LaCuZn₁₁ (C2/m, monoclinic) by r2SCAN meta-GGA → Cu–Zn nearest-neighbor distance 2.52 Å, closest Zn–Zn contact distance 2.52 Å, La–Zn nearest-neighbor distance 3.18 Å
Rb2W2O3(O2)4·3H2O (P-1) by r2SCAN meta-GGA → O–H nearest-neighbor distance 0.97 Å, closest O–O contact distance 1.48 Å, W–O nearest-neighbor distance 1.71 Å, Rb–O nearest-neighbor distance 2.83 Å
BaZn₂SbAs (P4/nmm, tetragonal) by r2SCAN meta-GGA → Zn–As nearest-neighbor distance 2.64 Å, Zn–Sb nearest-neighbor distance 2.76 Å, Ba–Zn nearest-neighbor distance 3.36 Å
VCu₂ (P6/mmm, hexagonal) by r2SCAN meta-GGA → closest Cu–Cu contact distance 2.40 Å, closest V–V contact distance 2.43 Å
RhPtGe₄ (C2/c, monoclinic) by r2SCAN meta-GGA → Rh–Ge nearest-neighbor distance 2.45 Å, Pt–Ge nearest-neighbor distance 2.51 Å
Sr₂Pt₂Cu (Immm, orthorhombic) by r2SCAN meta-GGA → Pt–Cu nearest-neighbor distance 2.61 Å, Sr–Pt nearest-neighbor distance 3.14 Å
Ag₂OsCl₄F₂ (C2/m, monoclinic) by r²SCAN+rVV10 → Os–F nearest-neighbor distance 1.90 Å, Os–Cl nearest-neighbor distance 2.33 Å, Ag–Cl nearest-neighbor distance 2.43 Å
Li3US4 (P2/c) by r2SCAN meta-GGA → U–S nearest-neighbor distance 2.53 Å, Li–S nearest-neighbor distance 2.58 Å
Cs₂(HTe)(SeH) (Pm, monoclinic) by r²SCAN+rVV10 → H–Se nearest-neighbor distance 1.47 Å, H–Te nearest-neighbor distance 1.67 Å, Cs–H nearest-neighbor distance 3.38 Å
C₁₃H₁₄BrNO₃S (P-1, triclinic) by r²SCAN+rVV10 → H–N nearest-neighbor distance 1.03 Å, C–H nearest-neighbor distance 1.08 Å, closest C–C contact distance 1.39 Å, O–S nearest-neighbor distance 1.46 Å, C–Br nearest-neighbor distance 1.90 Å
Zn₄OF₆ (P4₂/nmc, tetragonal) by r2SCAN meta-GGA → Zn–F nearest-neighbor distance 1.93 Å, Zn–O nearest-neighbor distance 1.95 Å
Ba₈As₅Cl (I-4, tetragonal) by r²SCAN+rVV10 → Ba–As nearest-neighbor distance 3.22 Å, Ba–Cl nearest-neighbor distance 3.36 Å